First-principles data

According to PBEsol, Ti2SiGe3 [C2] has a formation energy of -0.5 eV atom⁻¹.

At the r2SCAN level, intermetallic ZrInZn2 [P4/mmm] shows a mean density of states in a window of roughly ±0.2 eV centred on EF of 0.326 states/eV per atom, an isotropically averaged Drude plasma energy of 4.727 eV, an intraband plasma frequency ωp (E ∥ ab) of 4.594 eV, an intraband plasma energy for polarisation parallel to the c axis of 4.981 eV, a directionally averaged resistivity–mean free path product of 16.78 10⁻¹⁶ Ω m² and a basal-plane ρλ of 18.54 10⁻¹⁶ Ω m².

According to PBEsol, intermetallic Ag2Zn3 [R-3m] has a softest optical mode frequency at q = 0 (negative if unstable) of 92.10 1/cm.

At the r²SCAN+D3(BJ)-ATM level, LuZnPO [R-3m] shows an εs of 17.